First-principles data

When the (0001) surface of ScIr2Ga4 in R-3m (6.9 Å film) is calculated with LDA, the work function is 4.50 eV.
When the (100) surface of CaCuAl in I4/mmm (6.5 Å film) is calculated with r2SCAN, the work function is 3.37 eV.
When the (101) surface of Y4Sc3 in I4/mmm (6.8 Å film) is calculated with optPBE-vdW, the work function is 3.25 eV.
We ran PBEsol on the (110) surface of AgPd₃Ti₂ in P4/mmm (thickness t = 8.0 Å) and found that its work function is 4.40 eV.
When the (101) surface of Ga₄CuY₅ in P4/mmm (thickness t = 13.7 Å) is calculated with r2SCAN+SOC, the work function is 3.58 eV.
When a slab cut parallel to the (100) plane of AlZr₂Si₂ (with a thickness of about 8 Å, orientation given in the ordered crystal's own axes) is calculated with N12-SX, the work function is 4.15 eV.
When the (100) surface of Ca2Zn3 in Immm (6.6 Å film) is calculated with r2SCAN, the work function is 3.03 eV.
We ran r2SCAN on the (110) surface of FeB-type ZrSi (thickness t = 6.6 Å) and found that its work function is 3.93 eV.
We ran HSE06 on the (100) surface of CaAu2GaGe in P4/nmm (8.6 Å film) and found that its work function is 3.90 eV.
We ran HSE06 on a slab cut parallel to the (001) plane of NbScGe (approximately 7 Å thick, indexed in the ordered unit cell, with As on the outermost Sc sites) (remark: doubtful) and found that its work function is 4.44 eV.
When the (110) surface of Ni2CuSb in Fm-3m (6.3 Å film) is calculated with r2SCAN+rVV10, the work function is 4.71 eV.
We ran HSE03 on the (10-10) surface of Sc4PtNi2Au in R-3m (3.9 Å film) and found that its work function is 3.08 eV.